We ran HSE06 ΔSCF on r²SCAN geometries on a Ga atom (neighbours O at 1.83, 1.86 and 1.86 Å; H at 1.61 Å; nearest metal Zn at 2.85 Å; 1.61 Å from the defect) at an O vacancy holding one H (charge -1; as H on metal; the missing O was bonded to 1 Ga and 2 Zn; nearest metals Ga at 1.8 Å, Zn at 2.0 Å, Zn at 2.7 Å, Ga at 3.0 Å and Ga at 3.3 Å) in amorphous InGaZnO4 (cooled at 3 K/ps) (remark: not checked against measurements; a learned potential made the glass; metals trap two of the electrons, and in HSE06 such forms are almost never as stable as charge +1; includes a lasting rearrangement of the glass; without the cell's charged background, about 0.2 eV higher per unit of positive charge) and found that its core-electron binding energy shift ΔCEBE of Ga 2p from the Ga mean in the defect-free film is 0.18 eV. When the carbon-fluorine pair (C(O)–F(O)) in beta-Ga2O3 [C2/m] (charge +1, on the O site with 3 Ga at 1.84 to 1.94 Å, atom: Ga with 4 O at 1.93 to 2.24 Å, 1 C at 1.95 Å and 1 F at 2.26 Å, 2.0 Å from the defect) is calculated with r²SCAN ΔSCF (remark: such values missed their lab check, which had only other elements), the gallium 2p core-electron binding energy minus its value at the same site in the defect-free lattice is 0.26 eV, the Ga 2p XPS chemical shift vs. the mean of all gallium sites in the defect-free crystal is 0.22 eV, the initial-state term of ΔEB(Ga 2p) (defective minus perfect crystal, same site) is 0.51 eV and the final-state term of the Ga 2p CLS (referenced to the equivalent site in the defect-free bulk) is -0.25 eV.